First-principles data

clean Mo(110), ordered monolayer of the amine C6H7N (R-NH2 → RNH2*, R = phenyl), grafting density 4.09 molecules/nm², 2 per simulation cell / optB88-vdW on rev-vdW-DF2 geometries (remark: this kind of calculation missed its lab check; such changes were mostly too negative; noisy by about 0.05 eV) / change in work function on coating: -2.11 eV
cassiterite (SnO2), F-N pair (F_O–N_O), charge +1, spin 1/2, about C2v symmetry, nucleus: O with 3 Sn at 2.01 to 2.06 Å, 3.27 Å from the atom with the most spin, mean of 2 alike / DD-PBE0 on HSE06 geometries / isotropic ¹⁷O hyperfine coupling a: 1.38 MHz / axial ¹⁷O hyperfine coupling b (A∥ = a + 2b): 0.20 MHz / quadrupole coupling eQVzz/h of ¹⁷O: 6.38 MHz / net spin on the atom (in its Voronoi cell): -0.003 electrons
alpha-Al2O3, C-Si pair (C_O–Si_Al), most favourable atomic arrangement for each defect charge / DD-r²SCAN (remark: not checked against measurements) / lowest principal value of the elastic dipole (positive if it expands the crystal) (charge -1, Fermi level at the valence band top): 1.5 eV / middle principal value of the elastic dipole (positive if it expands the crystal) (charge -1, Fermi level at the valence band top): 10.0 eV / highest principal value of the elastic dipole (positive if it expands the crystal) (charge -1, Fermi level at the valence band top): 13.8 eV
the aqueous conversion of [Sc(C5H7O2)(OH)(H2O)3]⁺ (octahedral, singlet, ligand bound by 2 carbonyl O) to [Sc(C5H7O2)(OH)(H2O)4]⁺ (pentagonal bipyramidal, singlet, ligand bound by 2 carbonyl O), balanced by liquid water; ligand, in any protonation state: acetylacetonate / PBE0-D3(BJ)/SMD//B3LYP-D4 with no outer waters (remark: not checked against measurements) / standard Gibbs energy change at 25 °C: 18.4 kJ/mol
3C-SiC in F-43m, Fe on Si's site, 3C polytype, charge +2, spin 1, about Td symmetry, nucleus: Si with 4 C at 1.88 to 1.89 Å, 5.34 Å from the atom with the most spin, mean of 12 alike / PBEsol on HSE06 geometries (remark: may be spin-contaminated; the isotropic part lacks core polarization) / isotropic ²⁹Si hyperfine coupling a: -0.30 MHz / axial ²⁹Si hyperfine coupling b (A∥ = a + 2b): -0.10 MHz
AlNi3 in Pm-3m, no. 221, one S atom captured by the Al monovacancy, S coordinated by 12 Ni, vacancy formation energy included, S referenced to S2 gas and removed Al to elemental Al / PBEsol on rescaled r²SCAN geometries (remark: not checked against measurements; run without spin, though r2SCAN would give the crystal moments) / solution energy (without zero-point energy): 0.97 eV / solution energy (with zero-point energy from r2SCAN): 0.98 eV
amorphous InGaZnO4 with a low mass density of 5.24 g cm⁻³, O atom (of a hydroxyl; neighbours Ga at 1.94 Å (which has 4 O), Zn at 2.11 Å (4 O), In at 2.24 Å (6 O); H at 0.974 Å; 0.97 Å from the defect) at interstitial H (charge +1; as a hydroxyl; nearest metals Ga at 2.3 Å, Zn at 2.6 Å, In at 2.6 Å, Zn at 3.1 Å and Zn at 3.4 Å), spectral broadening 1 eV, measured ZnO peak used as the energy calibration standard / r²SCAN with a full core hole (remark: such values missed their lab check; a learned potential made the glass) / onset of the O K-edge absorption (where the cross-section reaches 0.25 Mb): 534.43 eV / centroid of the O K-edge absorption (over 528 to 548 eV): 539.52 eV / peak energy of the O K-edge absorption (1st of 2 peaks): 536.4 eV / peak energy of the O K-edge absorption (2nd of 2 peaks): 542.6 eV
Si–Si bond rupture in aqueous medium with OH⁻ as the etching species (silicon represented by the cluster SiF3–SiH2SiH3), plus 3 explicit H2O, etchant conc. 1 M, proceeding associatively / DLPNO-CCSD(T)/CBS//B3LYP-D4 plus ωB97M-V/SMD solvation (remark: this method missed its lab check) / Gibbs energy of the product complex relative to the separated reactants (25 °C): -173.2 kJ/mol
(101)-oriented alpha-cristobalite SiO2 with 4.9 Q3 Si-OH surface sites per nm², band of the antisymmetric Hf-Cl stretch of Cl bonded to Hf (one mode per cell) at the reacting site after the step Ge-O-H* + HfCl4 → Ge-O-HfCl3* + HCl (earlier: GeCl4 binds at O-H and loses Cl as HCl, then H2O replaces the grafted group's Cl with OH, releasing HCl (three times)), cell area 1.6 nm² / PBEsol (remark: the product may have lower forms) / mean length of the stretching bonds: 2.420 Å
diamond cubic Si in Fd-3m, Au on Si's site next to Ga on Si's site, charge +1, spin 1/2, about Cs symmetry, nucleus: Si with 3 Si at 2.34 to 2.36 Å and 1 Au at 2.42 Å, with the most spin / HSE06 / net spin on the atom (in its Voronoi cell): 0.224 electrons / net s spin on the atom (in its PAW sphere): 0.009 electrons / net p spin on the atom (in its PAW sphere): 0.090 electrons / net d spin on the atom (in its PAW sphere): 0.001 electrons
rhombohedral HfO2 (111) slab model (space group R3, No. 146, 5 cation layers, no substrate), Miller indices referred to the 5.1 × 5.1 × 5.1 Å cell, 1 HF per face per 44 Å² surface cell, face labels follow the polarization of the film as cut / r²SCAN on r²SCAN+rVV10 geometries (remark: not checked against measurements; the film left that phase as it relaxed, and what it became depends on the search) / excess energy per surface area (mean of both faces, relative to the crystal and free HF at 0 K): 0.220 J/m² / energy relative to the bulk monoclinic (P21/c) phase and free HF at 0 K: 264.0 meV per cation
F out-diffusion at the Al/Rh-terminated RhAl(110) surface, the most weakly bound atom of an adsorbed layer of 10.6 F atoms/nm² (8 per cell), with the others left on the surface, from its most stable site 2.15 to 4.3 Å deep to that on the surface / RPBE + harmonic transition-state theory on rescaled rev-vdW-DF2 geometries and vibrations (remark: not checked against measurements; the layer reconstructs the surface, and other reconstructions may be lower; metastable, as a structure with a displaced host atom lies over 1 eV lower) / log10 of the rate constant in s⁻¹ (200 °C): 10.9 / log10 of the rate constant in s⁻¹ (300 °C): 11.2 / log10 of the rate constant in s⁻¹ (400 °C): 11.4
HCOOH* → CHOH* + O* on Ru(0001) precovered with 5.9 CH3/nm², surface cell area 1.02 nm² / harmonic transition-state theory on r²SCAN+rVV10//rev-vdW-DF2 (remark: the same calculation in rev-vdW-DF2 missed its lab check on clean surfaces' barriers; any barrier to entering the layer is left out) / log10 of the reaction probability per collision from the gas (300 °C, if the layer doesn't block it): -5.7
a-Si4O5N2, reaction Si-O + HBr → Si-Br + H-O of one molecule with one Si-O bond, pre-reaction complex at one representative 1.61 Å Si–O bond, attacked Si coordinated by 3 O and 1 N, leaving O by 2 Si, Si–O–Si angle 149° / r²SCAN+rVV10 (remark: a learned potential made the glass) / Bader charge of the attacked Si: 3.23 e / Bader charge of the leaving O: -1.64 e / Bader charge of the molecule's Br: -0.14 e / Bader charge of the transferred H: 0.14 e
Ge(100)-(2×1):H (one H on each dimer atom) after adsorbing 4.7 HCl per nm², reaction HCl(g) → HCl(surface, split or whole), 1.28 nm² surface cell / r²SCAN+rVV10 (remark: this method missed its lab check on metals; a rebuilt layer, which a real surface needn't reach) / mean reaction energy (from zero up to this coverage): -0.48 eV / mean reaction energy (from 3.1 per nm² up to this coverage): -0.40 eV
amorphous oxide of In and Zn in the atomic ratio 1:2, Zn atom (with a share of the trapped electrons; neighbours O at 1.94, 1.97 and 2.07 Å; nearest metal Zn at 2.51 Å; 1.54 Å from the defect) at an O vacancy (charge 0; the missing O was bonded to 2 In and 2 Zn; nearest metals Zn at 1.5 Å, Zn at 1.6 Å, In at 2.3 Å, In at 2.6 Å and Zn at 2.9 Å) / r²SCAN ΔSCF (remark: not checked against measurements; a learned potential made the glass) / core-level Zn 2p binding-energy shift (relative to its element's mean in the defect-free film): 0.28 eV